We ran r2SCAN+rVV10 on Fm-3m ThGe(100) on Fm-3m PbS(100) (remark: this method failed a lab check: work of separation) and found that its work of separation is 1.65 J/m^2. When 1L ZrS2 supported on TiSe2 is calculated with r2SCAN+rVV10 with HSE06 band edges (remark: this method failed a lab check: a barrier's change between two contacts, against spectra), the Schottky barrier Φn is 0.465 eV and the Schottky barrier Φp is 1.521 eV. We ran r2SCAN+rVV10 with HSE06 band edges on the HoTl(100)/FeS2(100) contact (remark: this method failed a lab check: a barrier's change between two metals on one substrate; 4f levels left out) and found that its Schottky barrier Φn is 0.53 eV and its Schottky barrier Φp is 1.70 eV. When HfPt3 on ZnO(000-1) is calculated with DFT (r2SCAN), the interfacial energy σ is 0.85 J/m^2.